First-principles data

LAK on r2SCAN geometries run on rutile GeO2 (P42/mnm) with Ce on 2.08% of the Ge sites (7.5×10²⁰ cm⁻³), periodic array of neutral dopants, at the undoped r2SCAN lattice, site symmetry mmm, no spin-orbit coupling (remark: not checked against measurements; another form is close in energy, and other methods may prefer it) finished: M_rms·V_cell for dopant scattering of electrons (q = 0.62 Å⁻¹, states 1.07 eV from E_c) = 39 eV Å³
r2SCAN run on aluminum arsenide, migration of the In_Al–v_Al pair, path: the lowest for long-range travel, charge -3 (remark: a rival form or path lies close; not checked against measurements) finished: migration energy E_m at ΔV/V_0 = -1.5% (hydrostatic) = 1.897 eV, migration energy E_m at ΔV/V_0 = +1.5% (hydrostatic) = 1.954 eV, activation energy for migration in the most favorable orientation, (001) biaxial strain of -2% = 1.677 eV, activation energy for migration in the most favorable orientation, (001) biaxial strain of +2% = 1.827 eV, minimum hopping barrier among orientations at ε = -1% under uniaxial stress σ ∥ [110] = 1.847 eV, minimum hopping barrier among orientations at ε = +1% under uniaxial stress σ ∥ [110] = 1.911 eV
optB86b-vdW on r2SCAN geometries run on iridium monosilicide (No. 62), vacancy-mediated Na diffusion, Si sublattice, paired with V_Si, lattice parameters b < a < c (remark: the same calculation in r2SCAN missed its lab check; may not be converged with the cell's size; an upper bound) finished: extrinsic diffusion activation energy (fixed vacancy concentration) = 0.82 eV
rev-vdW-DF2 run on (101)-oriented alpha-cristobalite SiO2 with 4.9 Q3 Si-OH surface sites per nm², band of the antisymmetric deformation of CH3 bonded to Si (6 modes per cell) at the reacting site before the step O-SiMe3* + SiH(NMe2)3 → O-SiH(NMe2)2* + SiMe3(NMe2) (earlier: SiMe3(NMe2) binds at O-H and loses NMe2 as HNMe2), simulation cell of 1.6 nm² (remark: such values missed their lab check in r2SCAN+rVV10) finished: intensity-weighted ⟨ν̃_harm⟩ = 1414 cm-1
ωB97M-V//ωB97X-D3(BJ) run on protolytic elimination of HF from SiF4 + CH3SH to form SiF3SCH3 in the gas phase (remark: this method missed its lab check on activation energies) finished: activation enthalpy ΔH‡ at 298 K for the singlet pathway from isolated reactants = 149.4 kJ mol⁻¹
PBEsol run on substitutional W_Al at the coincidence boundary between NiAl (110) and N-terminated wz-AlN (000-1), areal solute density 1/0.93 nm⁻², commensurate 8:11 surface cells, θ = 12.4°, ε(AlN) = 3.7%, -2.7% (remark: the same calculation in r2SCAN missed its lab check; an idealized interface, with no sites tried inside the AlN; the conductor would break within itself first) finished: ΔW_sep per solute atom (Rice-Wang), solute on the NiAl fracture surface, negative for embrittlement = -0.02 eV
LAK ΔSCF on r2SCAN geometries run on amorphous In-Ga-Zn-O (In:Ga:Zn = 5:1:6), O atom (neighbours Zn at 2.03 Å (which has 4 O), In at 2.10 Å (5 O), In at 2.11 Å (6 O), In at 2.17 Å (6 O); 3.94 Å from the defect) at an O vacancy with one H 2.7 Å away (charge -1; as H on metal; the missing O was bonded to 1 In and 3 Zn; the metals nearest to the vacant site are Zn at 1.6 Å, Zn at 1.8 Å, In at 2.0 Å, Zn at 2.2 Å and Zn at 3.1 Å) (remark: not checked against measurements; a learned potential made the glass; it may ionize in a larger cell; metals trap two of the electrons, and in HSE06 such forms are almost never as stable as charge +1; without the cell's charged background, about 0.2 eV higher per unit of positive charge) finished: O 1s BE shift vs. mean O BE of the defect-free film = -0.13 eV
r2SCAN molecular dynamics run on initially bare α-Al2O3(0001), then modified (added HF: 0.7 per nm²), recoil ejection of F from the surface, kick along the outward normal to the F atom, which has 1 F-Al bond to the surface and is outermost, 1.37 nm² cell at 0 K, one trajectory after a recoil of 8.389 eV (remark: the fragment may still share charge with the slab where its flight was stopped) finished: backward pull on the F atom 6.05 fs into the trajectory = 3.96 eV/Å, backward pull on the F atom 13.03 fs into the trajectory = 3.07 eV/Å, backward pull on the F atom 19.8 fs into the trajectory = 2.28 eV/Å, backward pull on the F atom 28.77 fs into the trajectory = 1.53 eV/Å, backward pull on the F atom 39.27 fs into the trajectory = 0.76 eV/Å
rev-vdW-DF2//r2SCAN+rVV10 run on hydroxylated rutile SnO2(110), with 4.7 terminal OH and 4.7 bridging OH per nm², reaction O-H* + ZnEt2 → O-ZnEt* + C2H6 (first ligand exchange), 1.29 nm² cell (remark: r2SCAN+rVV10 missed its lab check on barriers; charge probably enters the slab's conduction band, so it's sensitive to the k-mesh and method; sensitive to the slab's thickness; the path was followed in a higher electronic state; the surface has already gained unpaired spins) finished: energy barrier measured from the adsorbed state = 0.94 eV
RPBE run on Pd diffusion along the coincident-site Rh(111)/Al2O3(0001) heterointerface (Al-terminated α-Al2O3), 3:1 surface unit cells, twist angle 30°, in-plane strain in Al2O3 of -2.2% and -2.2% (remark: the same calculation in r2SCAN missed its lab check; an idealized interface; the cell's two interfaces act on each other across the thin layer) finished: energy change on segregation from the lowest-energy site in bulk Rh (negative if energetically favourable) = -0.21 eV
r2SCAN+rVV10 run on amorphous H12Si108 (a-Si:H, 10 at.% H), reaction Si-H + CH3OH → Si-OCH3 + H2 of one molecule with one Si-H bond, one 1.5 Å Si–H bond picked for a low transition state, attacked Si bonded to H at 1.50 Å and Si at 2.32, 2.36 and 2.37 Å, leaving H bonded to 1 Si (remark: barely checked against measurements; a learned potential made the glass; some cells of the glass have a lower form; probably about 0.2 eV too low, to judge by coupled cluster on molecules) finished: transition-state energy relative to the gas-phase molecule and pristine glass = 1.25 eV
HSE06 run on interstitial H near the interface of amorphous Al2O3 on bixbyite In2O3(001), 2.3 Å into the bixbyite In2O3 from interface 1, bonded to 1 O at charge +1, bonded to 2 In at charge -1 (remark: one site in one model; its depth differs with its charge) finished: net magnetic moment (spin only) in charge state -1 = 0.00 μB, minimum bond length at the H atom (H–In bond), charge state -1 = 1.854 Å, IAO partial charge on H (charge state -1) = -0.22 e
RPBE//rev-vdW-DF2 run on reaction Al(Me-amd)I* → AlI* + Me-amd* on Al-terminated NiAl(100), Me-amd: N,N'-dimethylacetamidinate finished: activation barrier relative to the adsorbed reactant = 0.43 eV
r2SCAN run on a-In2O3, O atom (bonded to 4 In; 2.52 Å from the defect) at an O vacancy holding one H (charge -1; as H on metal; the missing O was bonded to 4 In; nearest metals In at 1.9 Å, In at 2.2 Å, In at 2.4 Å, In at 2.4 Å and In at 3.4 Å) (remark: not checked against measurements; a learned potential made the glass; it may ionize in a larger cell; metals trap two of the electrons, and in HSE06 such forms are almost never as stable as charge +1; includes a lasting rearrangement of the glass; without the cell's charged background, about 0.2 eV higher per unit of positive charge; with the core hole its sign may differ) finished: O 1s binding energy shift in the initial-state approximation, relative to the O mean in the pristine film = -0.32 eV, initial-state chemical shift of the O 1s XPS binding energy from the same atom's defect-free value = 0.19 eV
r2SCAN with half a core hole run on amorphous In-Ga-Zn-O (In:Ga:Zn = 1:2:1), O atom (neighbours Ga at 1.80 Å (which has 4 O), Ga at 1.97 Å (5 O), Zn at 2.03 Å (4 O), Zn at 2.49 Å (5 O); 2.17 Å from the defect) at an O vacancy (charge +2; the missing O was bonded to 2 Ga and 2 Zn; nearest metals Ga at 2.1 Å, Zn at 2.2 Å, Zn at 2.5 Å, Ga at 2.6 Å and Ga at 3.4 Å) (remark: such values missed their lab check; a learned potential made the glass) finished: O K-edge XANES onset shift (same atom, with defect minus without) = -0.47 eV, centre-of-gravity shift of the O K-edge absorption spectrum with respect to the same atom in the defect-free cell = -0.78 eV
harmonic transition-state theory on rev-vdW-DF2 run on loss of one I atom from adsorbed SiF3I to the Co/Si-terminated CoSi2(110) surface, leaving SiF3* and I* (remark: this method missed its lab check on barriers) finished: log₁₀ of the forward rate constant k_f (s⁻¹) at 200 °C = 9.2, log₁₀ of the forward rate constant k_f (s⁻¹) at 300 °C = 9.8, log₁₀ of the forward rate constant k_f (s⁻¹) at 400 °C = 10.2, log10 of the site-normalized backward rate constant in s⁻¹ at unit coverages, 300 °C = -0.7, log10 of the reaction probability per gas-surface collision at 300 °C = -2.4
r2SCAN molecular dynamics run on fluorinated rutile GeO2(110), with 5.6 terminal F and 5.6 bridging F per nm², recoil ejection of F from the surface, outward normal impulse on an outermost fluorine atom bound to 1 surface germanium atom, 1.07 nm² simulation cell at 0 K (remark: not checked against measurements) finished: threshold energy for recoil ejection = 5.27 eV, ratio of the threshold recoil energy T_th to the fixed-atom removal energy E_rem = 1.07
r2SCAN molecular dynamics run on (0001) face of β-Si3N4 with 6.0 × 10¹⁴ NH2/cm² and 6.0 × 10¹⁴ NH/cm², one impact of a neutral 25 eV Ar atom, incident along the normal, aimed at a point 0.1 Å from the highest Si atom, on a line that passes 0.52 Å from H 0.9 Å above the top and 0.98 Å from N at the top, slab at 0 K (remark: one trajectory, not a mean) finished: final kinetic energy of the remaining atoms after 226 fs = 5.29 eV, ΔE_pot(t_end = 226 fs) = 7.85 eV, energy extracted by the damping forces emulating the rest of the solid over the whole 226 fs run = 8.79 eV
HSE06-D3(BJ) run on AlN(10-10) surface with each top-layer Al capped by one NH2 and each top-layer N by one H, band of the bend of NH bonded to three Al (the highest in wavenumber of 4 such; one mode per cell) at the reacting site after the step N-H* + HfCl4 → N-HfCl3* + HCl, simulation cell of 0.9 nm² (remark: not checked against measurements; this method's intensities are noisy here, and weak ones by twofold or more; the product may have lower forms) finished: out-of-plane IR intensity per cell = 0.2 km/mol
ωB97X-D3(BJ) run on gas-phase formation of RhF5I and AlFI2 from RhF6 and AlI3 via ligand exchange finished: distance between the newly bonded Al and F atoms in the second product = 1.64 Å, BO_Mayer(Al–F) of the new bond in product 2 = 1.14, Hirshfeld atomic charge of Al in the second reaction product = 0.50 e
PBEsol on HSE06 geometries run on zinc-blende Si0.5Ge0.5, Si-site Ta (Ta_Si), an ordered alloy, charge -1, spin 1, about Td symmetry, nucleus: Ge with 3 Si at 2.39 Å and 1 Ta at 2.52 Å, 2.52 Å from the atom with the most spin, mean of 4 alike finished: spin-up minus spin-down electron count in the atom's Voronoi cell = 0.051 electrons
rev-vdW-DF2 run on the reaction SiH4* → SiH3* + H* on Si-terminated tetragonal MoSi2(112) precovered with 3.6 (Cp) per nm², 1.65 nm² cell (remark: this method missed its lab check on clean surfaces' barriers; the barrier may be too high, as the path starts above the reactants' lowest state; the layer rearranges into a higher form than its reference, and a lower one may exist; the search may have missed a lower arrangement of the layer; the clean surface's cell may differ in width; it binds differently on the clean surface) finished: change in apparent activation energy relative to the clean surface, both measured from the gas phase = 0.62 eV
r2SCAN run on amorphous In-Ga-Zn-O (In:Ga:Zn = 2:3:1), Ga atom (bonded to 5 O; 3.89 Å from the defect) at interstitial H (charge +1; as a hydroxyl; nearest metals Ga at 2.4 Å, Ga at 2.6 Å, In at 2.7 Å, Ga at 2.8 Å and Ga at 3.0 Å) (remark: not checked against measurements; a learned potential made the glass; without the cell's charged background, about 0.2 eV higher per unit of positive charge; with the core hole its sign may differ) finished: Ga 1s binding energy shift in the initial-state approximation, relative to the Ga mean in the pristine film = -0.29 eV, initial-state chemical shift of the Ga 1s XPS binding energy from the same atom's defect-free value = -0.04 eV
HISS run on V_Si + 2 H near the SiO2/Si0.75Ge0.25(001) interface, Si0.75Ge0.25 strained to the Si lattice, 3.5 Å deep in Si0.75Ge0.25, measured from interface 1 (remark: one site in one model; the same calculation in HSE06 missed its lab check) finished: Fermi level position above the Si0.75Ge0.25 VBM where the stable charge state changes between 0 and -1 = 0.86 eV